Simulation summary

1. the gas-phase oxidative addition RhCl(CO) + HCl → RhHCl2(CO): transition-state theory with Eckart tunneling on ωB97M-V//ωB97X-D3(BJ) (remark: this method missed its lab check on rates; needs a change of spin, so may be far slower; may be far slower at low pressure; a path in another spin may be far faster) log10 of the reaction probability per collision (100 °C, triplet path, high-pressure limit) -9.9, log10 of the reaction probability per collision (200 °C, triplet path, high-pressure limit) -8.3, log10 of the reaction probability per collision (300 °C, triplet path, high-pressure limit) -7.2, log10 of the reaction probability per collision (400 °C, triplet path, high-pressure limit) -6.4